DFT results

Compound; Symmetry; Case; Theory; Remark; Result; experiment
tetragonal CGe2Sn3; #119; uniaxial strain ε = -1% along [001]; revTPSS; -; average DOS within approximately ±0.2 eV of the Fermi level 0.148 states/eV per atom; -
BaHfV2O8; P-3m1; -; optB88-vdW+U; doubtful; hole effective mass (harmonic mean over directions) 2.182 m₀; -
rhombohedral H6K2O6Si; #148; -; r²SCAN; -; "theoretical density 2.474 g/cm^3; average nearest-neighbor distance 1.242 Å; lattice constant a 6.311 Å; unit-cell edge length c 12.16 Å; avg. NN distance at the Si site (6 neighbors) 1.805 Å"; -
Pt3Ni2Au; P4/mmm; at 2.5 GPa; r²SCAN; -; net magnetic moment μ 0.48 Bohr magnetons per atom; -
GaAl4N2P3; I-4m2; -; r²SCAN; -; lowest zone-centre optic mode frequency (negative when imaginary) 96.97 1/cm; -
chalcopyrite copper indium selenide; #122; under an applied pressure of 4 GPa; PBEsol; -; "lowest zone-centre optic mode frequency (negative when imaginary) 47.15 1/cm; orientation-averaged phonon thermal conductivity at 300 K 6.460 W/m·K; lattice thermal conductivity perpendicular to the c axis at 300 K 6.520 W/m·K; lattice thermal conductivity parallel to c (300 K) 6.340 W/m·K; direction-averaged lattice contribution to the thermal conductivity at 300 K with every element isotopically pure 6.536 W/m·K"; "CuInSe2 (I-42d) at ambient pressure: thermal conductivity = 3.7 W/(m K) (298 K); CuInSe2 (chalcopyrite, I-42d) at ambient pressure: thermal conductivity = 3.7 W/(m K) (300 K)"
tetragonal BiGe2Sr; #123; -; WC; -; average DOS within approximately ±0.2 eV of the Fermi level 0.591 states/eV per atom; -
Hf2NbCN2; I4mm; -; PET-OMat-S (machine-learned potential); without LO-TO splitting; highest Γ-point phonon frequency 580 1/cm; -
monoclinic AgBa2Cd2CuS5; #8; biaxially strained by +0.75% in the (001) plane; r²SCAN; -; calculated band gap 1.31 eV; -
orthorhombic AlPd; #59; -; PBEsol; -; "theoretical density 7.588 g/cm^3; average nearest-neighbor distance 2.552 Å; lattice constant a 2.989 Å; cell length b 3.662 Å; unit-cell edge length c 5.335 Å; avg. NN distance at the Pd site (12 neighbors) 2.771 Å"; AlPd (rhombohedral, R-3): density = 7.75 g/cm³ (298 K, X-ray density, X-ray diffraction)
tetragonal AuGa2LaZn; #119; lattice fixed to that of LaCuZnGa2; MACE-MPA-0 (machine-learned potential); without LO-TO splitting; highest Γ-point phonon frequency 248 1/cm; -
cubic BiNb4Rh4Sb3; #215; -; PBEsol; -; "average DOS within approximately ±0.4 eV of the Fermi level 1.034 states/eV per atom; electron spin polarization in an energy window around E_F 22.72 %; shear modulus (VRH average) 40.44 GPa; VRH Young's modulus 112.0 GPa; frequency of the highest optical mode at Γ in the computed cell 222.1 1/cm; maximum spin magnetic moment on a single atom 0.655 Bohr magnetons"; -